Ir4NiPdPt2Si8 in No. 8 by DFT (r2SCAN) (remark: doubtful: it includes the strain energy of another functional's geometry) => formation energy referenced to the Pm phases of Ir2PtPdSi4 and Ir2PtNiSi4 0.867 meV/atom